First-principles data

* trigonal HgScIO₆ (0001) (P3̄1c): HSE06, with the vacuum from r2SCAN+rVV10 ionization energy I from DFT-HSE06 8.34 eV, HSE06 electron affinity of the most stable surface 5.73 eV
* triclinic PbBi₆O₄(PO₄)₄ (001) (P1̄), against: InP: HSE06, as a correction to r2SCAN (remark: about 0.9 eV less on a face of like energy) ionization energy I from DFT-HSE06 7.31 eV, HSE06 electron affinity 2.54 eV
* orthorhombic La₄O₄SeS₂ (100) (Amm2): HSE06, as a correction to r2SCAN+rVV10 (remark: a learned potential puts a cut that couldn't be used 0.10 J/m² lower) ionization energy I from DFT-HSE06 5.29 eV, HSE06 electron affinity of the most stable surface 2.12 eV
* orthorhombic YBiO₄ (102) (Pbcm): HSE06, as a correction to r2SCAN+rVV10 (remark: the crystal distorts in a learned potential) ionization energy I from DFT-HSE06 8.28 eV, HSE06 electron affinity of the most stable surface 5.67 eV
* monoclinic NaLiCdGeS₄ (010) (Pc), against: water: HSE06, as a correction to r2SCAN+rVV10 ionization energy I from DFT-HSE06 6.01 eV, HSE06 electron affinity 2.64 eV
* Li2FeO4 (Fd-3m), (111) surface: HSE06, as a correction to r2SCAN+rVV10 (remark: a learned potential puts a cut that couldn't be used 0.43 J/m² lower) ionization energy I from DFT-HSE06 5.82 eV, HSE06 electron affinity of the most stable surface 3.47 eV
* monoclinic WMoO₆ (001) (P2₁/m): HSE06, as a correction to r2SCAN+rVV10 ionization energy I from DFT-HSE06 9.47 eV, HSE06 electron affinity of the most stable surface 6.77 eV
* trigonal LiMgGeS₃ (0001) (P3̄1m), against: water: HSE06, as a correction to r2SCAN+rVV10 ionization energy I from DFT-HSE06 4.69 eV, HSE06 electron affinity 1.50 eV
* CaHg3Cd3O6(OH)Cl (P-3m1), (0001) surface: HSE06, as a correction to r2SCAN+rVV10 ionization energy I from DFT-HSE06 8.64 eV, HSE06 electron affinity of the most stable surface 6.29 eV
* tetragonal Ba₂CuScO₃Te (001) (P4/nmm): HSE06, as a correction to r2SCAN+rVV10 ionization energy I from DFT-HSE06 2.35 eV, HSE06 electron affinity of the most stable surface 0.26 eV
* Cs2Te (Pnma), (001) surface: HSE06, as a correction to r2SCAN+rVV10 (remark: about 0.8 eV more on a face of like energy) ionization energy I from DFT-HSE06 3.25 eV, HSE06 electron affinity of the most stable surface 0.45 eV
* Cd7PdCl12F6 (P312), (0001) surface: HSE06, as a correction to r2SCAN+rVV10 ionization energy I from DFT-HSE06 8.71 eV, HSE06 electron affinity of the most stable surface 5.75 eV
* LuAP perovskite (100), against: InP: HSE06, as a correction to r2SCAN (remark: about 0.6 eV less on a face of like energy) ionization energy I from DFT-HSE06 7.80 eV, HSE06 electron affinity 0.06 eV
* 3C-silicon carbide (110): HSE06, as a correction to r2SCAN+rVV10 ionization energy I from DFT-HSE06 6.57 eV, HSE06 electron affinity 4.35 eV [measured: SiC (cubic, F-43m): ionisation energy 7 eV (photoemission threshold), electron affinity 4 eV (300 K, electron photoemission)]
* orthorhombic WMo₂Te₆ (001) (Cmcm), against: TiO2: HSE06, as a correction to r2SCAN+rVV10 ionization energy I from DFT-HSE06 5.05 eV, HSE06 electron affinity 3.82 eV
* orthorhombic cadmium hydroxyfluoride (010) (Pnma): HSE06, as a correction to r2SCAN+rVV10 ionization energy I from DFT-HSE06 7.68 eV, HSE06 electron affinity of the most stable surface 3.92 eV
* In4AsP3 (P-43m), (110) surface: HSE06, as a correction to r2SCAN+rVV10 ionization energy I from DFT-HSE06 5.48 eV, HSE06 electron affinity of the most stable surface 4.16 eV
* monoclinic PdHfF₈ (100) (C2/c): HSE06, as a correction to r2SCAN+rVV10 ionization energy I from DFT-HSE06 11.43 eV, HSE06 electron affinity of the most stable surface 7.80 eV
* orthorhombic La₂WO₆ (210) (P2₁2₁2₁), against: InP: HSE06, as a correction to r2SCAN ionization energy I from DFT-HSE06 7.13 eV, HSE06 electron affinity 2.36 eV
* orthorhombic InClF₂ (010) (Imma): HSE06, as a correction to r2SCAN+rVV10 (remark: about 0.5 eV more on a face of like energy) ionization energy I from DFT-HSE06 9.20 eV, HSE06 electron affinity 6.02 eV
* NbOF3 (Imm2), (100) surface: HSE06, as a correction to r2SCAN+rVV10 ionization energy I from DFT-HSE06 11.02 eV, HSE06 electron affinity of the most stable surface 5.77 eV
* Rb3RhIrI9 (P-6m2), (10-10) surface, against: TiO2: HSE06, as a correction to r2SCAN+rVV10 (remark: about 0.5 eV more on a face of like energy) ionization energy I from DFT-HSE06 5.73 eV, HSE06 electron affinity 3.92 eV
* zinc-blende CdSe (F-43m), (110) surface: HSE06, as a correction to r2SCAN+rVV10 ionization energy I from DFT-HSE06 6.23 eV, HSE06 electron affinity of the most stable surface 4.65 eV [measured: CdSe (wurtzite, P63mc): ionisation energy 6.62 eV ((110) face, photothreshold), electron affinity 4.95 eV (300 K)]
* trigonal PbHf₂Ge₉O₂₄ (101̄4) (P3̄1m): HSE06, as a correction to r2SCAN ionization energy I from DFT-HSE06 9.03 eV, HSE06 electron affinity 5.98 eV
* trigonal LiBaTeI (0001) (P3̄m1), against: InP: HSE06, as a correction to r2SCAN+rVV10 ionization energy I from DFT-HSE06 6.66 eV, HSE06 electron affinity 3.29 eV
* orthorhombic Mg₃CdTe₄ (010) (Pmn2₁), against: water: HSE06, as a correction to r2SCAN+rVV10 (remark: about 0.4 eV less on a face of like energy) ionization energy I from DFT-HSE06 6.28 eV, HSE06 electron affinity 3.23 eV
* monoclinic Cd₅Zn(OH)S₅Cl (001) (P2₁/m): HSE06, as a correction to r2SCAN+rVV10 ionization energy I from DFT-HSE06 7.63 eV, HSE06 electron affinity of the most stable surface 5.12 eV
* V2S3 (P21/m), (10-1) surface: HSE06, as a correction to r2SCAN+rVV10 ionization energy I from DFT-HSE06 5.88 eV, HSE06 electron affinity of the most stable surface 4.85 eV
* triclinic Sr₄La₂Bi₂Mg₃NiTa₂Sb₂O₂₄ (011) (P1̄), against: InP: HSE06, as a correction to r2SCAN (remark: from the mean of two faces 1.0 eV apart; about 1.5 eV more on a face of like energy) ionization energy I from DFT-HSE06 5.39 eV, HSE06 electron affinity 0.60 eV
* Ga8BiAs7 (F-43m), (110) surface: HSE06, as a correction to r2SCAN+rVV10 ionization energy I from DFT-HSE06 4.90 eV, HSE06 electron affinity 4.25 eV
* clinopyroxene magnesium metagermanate (110) (C2/c): HSE06, as a correction to r2SCAN+rVV10 (remark: about 0.3 eV less on a face of like energy) ionization energy I from DFT-HSE06 8.15 eV, HSE06 electron affinity 3.60 eV
* BaSrAsF (P21/c), (102) surface: HSE06, as a correction to r2SCAN+rVV10 (remark: about 0.5 eV less on a face of like energy) ionization energy I from DFT-HSE06 3.26 eV, HSE06 electron affinity of the most stable surface 0.89 eV